We ran HSE06@PBE on orthorhombic O₃PdSr₂ [Immm] (-1% [001] uniaxial strain) and found that its calculated Eg^dir is 2.264 eV.

We ran LDA on monoclinic CNTh [C2/m] and found that its calculated Eg^dir is 1.801 eV.